First-principles data

rev-vdW-DF2 gives WZrSe2Te2 [#156] a N(E) within ~0.2 eV of E_F of 0.438 states/eV per atom.

MS2 predicts that AlNbO4 (aluminum niobium oxide) [#115] (on the lattice of ScNbO4) has a calculated direct gap E_g,dir of 1.878 eV.

PBEsol predicts that Li5GaN2Te [#123] has a calculated band gap E_g of 0.5 eV.

GFN1-xTB (tight binding) predicts that Al2Ga2P3As [#6] (at 1 GPa) has a mean atomic volume of 22 Å3/atom.

PBE+U predicts that TiSiO4 [#82] (remark: doubtful) has an electron band mass of 6.09 m_0.

PBE predicts that orthorhombic ZnSiN2 (+2% biaxial strain in the (010) plane, other dimensions held) has an average nearest-neighbor distance of 1.846 Å, a shortest N–X distance (X in the first shell) of 1.763 Å and a largest N–ligand distance in the first coordination shell of 1.784 Å.

PBE gives Sr2AsH [#123] (-1% biaxial strain in the (001) plane) a calculated band gap E_g of 0.0 eV.

HSE06@PBE gives Y2Ge2O5 [#164] a calculated band gap E_g of 1.4 eV.

AM05 gives KBiZr2O6 (potassium bismuth zirconium oxide) [#25] (at 2.5 GPa) a calculated direct gap E_g,dir of 3.360 eV.

PBE+D3(BJ) predicts that Sn4S3Se5 [#8] (+2% biaxial strain in the (100) plane) has an electron band mass of 0.28 m_0.

PET-OMAD-S (machine-learned potential) predicts that ReMoO6 (rhenium molybdenum oxide) [#11] (+4.5% shear strain between [001] and [010]) (remark: doubtful) has a strain energy of 17.07 meV atom⁻¹ and a σ_shear of 9.087 GPa.

SCAN gives La3AlB (lanthanum aluminum boride) [#221] (on the lattice of La3AlC) a N(E) within ~0.2 eV of E_F of 0.930 states/eV per atom.